{"formula": "TiNiSi2(100) slab", "sg": "Pmn21, no. 31", "case": "slab thickness = 7.6 Å", "xc": "PET-MAD-S 1.6 (machine-learned potential)", "surface formation energy [J/m^2]": 1.62}
{"formula": "Al5P3As2", "sg": "R3m", "case": "(11-20) surface, 7.9 Å film", "xc": "rSCAN", "remark": "doubtful: it includes the strain energy of another functional's geometry", "surface formation energy [J/m^2]": 0.93}
{"formula": "Cs2TiCl3Br3(11-20) slab", "sg": "R3m, no. 160", "case": "slab thickness = 7.4 Å", "xc": "r2SCAN+rVV10", "surface formation energy [J/m^2]": 0.19}
{"formula": "CaZrSb2(11-20) slab", "sg": "R-3m, no. 166", "case": "slab thickness = 8.4 Å", "xc": "PBE", "surface formation energy [J/m^2]": 0.77}
{"formula": "elemental tantalum (Ta)", "sg": "Im-3m, no. 229", "case": "(001) facet, slab thickness = 16.4 Å", "xc": "PBE", "remark": "doubtful: it includes the strain energy of another functional's geometry", "surface formation energy [J/m^2]": 2.53, "experiment": "Ta (bcc, Im-3m): mean surface energy 2.8 J/m²"}
{"formula": "Si2CN4(100) slab", "sg": "Aea2, no. 41", "case": "slab thickness = 13.8 Å", "xc": "PET-OMat-S (machine-learned potential)", "surface formation energy [J/m^2]": 1.20}
{"formula": "GeSiO4", "sg": "Cmmm", "case": "(010) surface, 9.2 Å film", "xc": "MACE-MPA-0 (machine-learned potential)", "surface formation energy [J/m^2]": 1.07}
{"formula": "IrPtGe2(100) slab", "sg": "Pmn21, no. 31", "case": "slab thickness = 7.3 Å", "xc": "LDA", "surface formation energy [J/m^2]": 1.87}
{"formula": "Fe2CoNi(110) slab", "sg": "Pmmm, no. 47", "case": "slab thickness = 8.1 Å", "xc": "PBEsol", "surface formation energy [J/m^2]": 2.50}
{"formula": "CSi3(11-20) slab", "sg": "R3m, no. 160", "case": "slab thickness = 10.2 Å", "xc": "PET-OMAD-S (machine-learned potential)", "surface formation energy [J/m^2]": 0.92}
{"formula": "L10 PdAu", "sg": "P4/mmm", "case": "(110) surface, 12.0 Å film", "xc": "EAM (force field)", "surface formation energy [J/m^2]": 1.32}
{"formula": "MnCoF4", "sg": "Cmmm", "case": "(100) surface, 6.7 Å film", "xc": "PET-OMat-S (machine-learned potential)", "remark": "not the ground state", "surface formation energy [J/m^2]": 0.50}